Simulation summary

We ran DFT (r2SCAN) on an O atom (bonded to 2 In and 1 Ga; 3.27 Å from the defect) at interstitial H (charge +1; as a hydroxyl; nearest metals In at 2.5 Å, In at 2.5 Å, In at 2.8 Å, In at 3.0 Å and In at 3.1 Å) in amorphous ternary oxide containing indium and gallium in a mole ratio of 2 to 1 (remark: not checked against measurements; a learned potential made the glass; without the cell's charged background, about 0.2 eV higher per unit of positive charge; with the core hole its sign may differ) and found that its O 1s BE shift (initial state only) vs. mean O BE of the defect-free film is -0.01 eV and its change in the atom's initial-state O 1s binding energy on introducing the defect is 0.06 eV.
We ran DFT (r2SCAN) on an O atom (bonded to 1 In and 2 Ga; 3.27 Å from the defect) at interstitial H (charge -1; as H on metal; nearest metals Ga at 1.7 Å, In at 1.9 Å, Ga at 3.0 Å, Ga at 3.3 Å and In at 3.3 Å) in amorphous ternary oxide containing indium and gallium in a mole ratio of 1 to 2 (remark: not checked against measurements; a learned potential made the glass; usually not the lowest form at this charge; without the cell's charged background, about 0.2 eV higher per unit of positive charge; with the core hole its sign may differ) and found that its O 1s BE shift (initial state only) vs. mean O BE of the defect-free film is -0.40 eV and its change in the atom's initial-state O 1s binding energy on introducing the defect is -0.17 eV.
We ran DFT (r2SCAN) on an O atom (neighbours Zn at 2.01 Å (which has 5 O), Zn at 2.07 Å (4 O), In at 2.11 Å (5 O), Zn at 2.13 Å (5 O)) in a-InGaZnO (In:Ga:Zn = 3:1:1) (defect-free, melt-quenched sample 8) (remark: not checked against measurements; a learned potential made the glass) and found that its O 1s BE shift (initial state only) vs. mean O BE of the defect-free film is -0.31 eV.
We ran DFT (r2SCAN) on an O atom (bonded to 4 In; 3.32 Å from the defect) at an O vacancy (charge 0; the missing O was bonded to 4 In; nearest metals In at 1.9 Å, In at 2.0 Å, In at 2.4 Å, In at 2.5 Å and In at 3.6 Å) in amorphous In₂O₃ (remark: not checked against measurements; a learned potential made the glass; it may ionize in a larger cell; with the core hole its sign may differ) and found that its O 1s BE shift (initial state only) vs. mean O BE of the defect-free film is 0.51 eV and its change in the atom's initial-state O 1s binding energy on introducing the defect is -0.12 eV.